Within DFT (LDA), AlYTe2 (space group No. 6) is found to have a volume of 25 Å³/atom. Within DFT-PBEsol, NbCo (space group P2/m) is found to have a DOS within ~0.2 eV of E_F of 1.187 states/eV per atom. Within AM05, AlZrHf2C4 (space group No. 47) is found to have a calculated band gap of 0.0 eV. Within DFT (r2SCAN), AlGa2BAs4 (space group No. 121) is found to have a lowest zone-center optical phonon frequency (negative if imaginary) of 105.2 cm^-1, a mean κ_lat (T = 300 K) of 41.99 W m-1 K-1, a lattice contribution to the thermal conductivity normal to the c axis at 300 K of 44.32 W m-1 K-1, a lattice contribution to the c-axis thermal conductivity at 300 K of 37.34 W m-1 K-1 and an orientation-averaged phonon thermal conductivity at 300 K for isotopically pure material of 42.92 W m-1 K-1.